Crystal  Case  Method  Remark  Result
Ni(EtCp) adsorbed on Al-terminated Ni2Al3(10-11)  -  rev-vdW-DF2  this method missed its lab check  ΔEf (vs. Ni(s), CH4(g), H2(g)) 4.51 eV
isolated GaN(110) slab of 10 cation planes built from the B1 (Fm-3m) phase  2×2 cell, with 3 H2O taken up on each face per 50 Å² cell  PBEsol on r²SCAN+rVV10 geometries  the same calculation in r2SCAN+rVV10 missed its lab check; the film's outer layers changed phase; the bare film is only metastable  binding energy per adsorbed H2O relative to the pristine film (negative for favorable binding) -3.441 eV